Computed values

Calculations on orthorhombic RbAgHgTe2(001) in Pnma, No. 62 with r2SCAN+rVV10 yield a surface formation energy of 0.32 J m⁻². Calculations on rhombohedral Mn3FeSi4(02-21) in R3, No. 146 with r2SCAN meta-GGA yield a surface formation energy of 2.04 J m⁻². With r2SCAN+rVV10, we obtain for orthorhombic CuPd3O4(010) in Cmmm, No. 65 a surface formation energy of 1.62 J m⁻². With r2SCAN+rVV10, we obtain for the (11-2) surface plane of uzonite (As4S5) a surface formation energy of 0.18 J m⁻². Calculations on the (001) surface of Y2Au6Cd in I4/mmm with GGA-PBEsol yield a surface formation energy of 1.04 J m⁻². With r2SCAN+rVV10, we obtain for trigonal KGaSnSi4P2(0001) in P3m1, No. 156 a surface formation energy of 0.61 J m⁻². Calculations on NiAs-type PtBi(10-10) in P63/mmc, No. 194 with r2SCAN meta-GGA yield a surface formation energy of 0.64 J m⁻². Calculations on monoclinic WO3(011) in P21/c, No. 14 with r2SCAN meta-GGA yield a surface formation energy of 0.47 J m⁻². Calculations on cubic DyS(100) in Fm-3m, No. 225 with r2SCAN meta-GGA yield a surface formation energy of 0.67 J m⁻². Calculations on the (10-14) surface of ZnSn7O8 in R3 with r2SCAN+rVV10 yield a surface formation energy of 0.47 J m⁻². With r2SCAN meta-GGA, we obtain for the (211) surface of NiCu2Al6 in I4/mmm (no spin) a surface formation energy of 1.62 J m⁻². With r2SCAN meta-GGA, we obtain for cubic Ba2BiCdO6(111) in Fm-3m, No. 225 a surface formation energy of 0.43 J m⁻². Calculations on monoclinic Sr2AlRhO6(010) in Cm, No. 8 with r2SCAN meta-GGA yield a surface formation energy of 1.13 J m⁻². Calculations on the (001) surface of FeSb2 in Pnnm with r2SCAN meta-GGA yield a surface formation energy of 0.95 J m⁻². Calculations on hexagonal YHfTaB6(11-26) in P6mm, No. 183 with r2SCAN meta-GGA yield a surface formation energy of 2.73 J m⁻². With r2SCAN meta-GGA, we obtain for the (2-21) surface of Sc7Ti4N12 in P-1 a surface formation energy of 1.32 J m⁻².